Simulation summary

KBa2Nb3O9 (space group P-3m1); PBEsol; N(E) within ~0.4 eV of E_F: 0.199 states/eV per atom
O8Ti3W (space group C2/m, No. 12), +2% (001) biaxial strain; AM05; N(E) within ~0.4 eV of E_F: 0.586 states/eV per atom
Sr3TiRuO7 (space group I4mm); PBEsol; N(E) within ~0.4 eV of E_F: 0.276 states/eV per atom; spin polarisation near the Fermi level: 4.10 %
WMo2N3 (space group P-3m1), +3% biaxial strain in the (0001) plane; PBEsol; N(E) within ~0.4 eV of E_F: 0.465 states/eV per atom; energy difference ΔE with respect to the unstrained lattice: 36.81 meV per atom; average in-plane stress (tensile positive): 18.83 GPa
CuIn2Ni (space group P2/m, No. 10), at the lattice parameters of NiAuIn2; PBE; N(E) within ~0.4 eV of E_F: 0.418 states/eV per atom
S8TaW3 (space group Imm2, No. 44), at the lattice parameters of TaW3Se8; rev-vdW-DF2 (remark: doubtful); N(E) within ~0.4 eV of E_F: 0.214 states/eV per atom
AsNbP (space group Cm, No. 8), under 12 GPa; PBE (remark: doubtful: the average over energy may be far from the value at the Fermi level itself, and can even change the other way); N(E) within ~0.4 eV of E_F: 0.142 states/eV per atom
Mo3ReS5Se3 (space group Pm, No. 6), +1% [010] uniaxial strain; GFN1-xTB (tight binding) (remark: doubtful: it relaxed to a cell whose proportions differ from the given one's by over 8%); N(E) within ~0.4 eV of E_F: 0.233 states/eV per atom; energy difference ΔE with respect to the unstrained lattice: 0.668 meV per atom; uniaxial tensile stress (negative in compression): 1.139 GPa